Computed values

## TiRhIrGa in F-43m, no. 216
r²SCAN results
calculated band gap: 0.00 eV

## Ba3ZnNb2O9 in P-3m1
r²SCAN results
volume: 13.8 Å3/atom

## PbVO3Cl in Pnma, no. 62
r²SCAN+rVV10 results
EFG tensor eigenvalue V_zz for Pb: -4.96 ×10²¹ V/m²
electric field gradient asymmetry η at the lead nucleus: 0.25
EFG tensor eigenvalue V_zz for V: 2.23 ×10²¹ V/m²
electric field gradient asymmetry η at the vanadium nucleus: 0.26
unsigned quadrupole coupling constant (QCC) of V: 2.80 MHz
V NQR frequency ν_NQR (highest line): 0.597 MHz

## Ni5Pt6Ga in Immm, no. 71
r²SCAN results
EFG tensor eigenvalue V_zz for Ga: -2.34 ×10²¹ V/m²
electric field gradient asymmetry η at the gallium nucleus: 0.29
unsigned quadrupole coupling constant (QCC) of Ga: 9.69 MHz
Ga NQR frequency ν_NQR (highest line): 4.91 MHz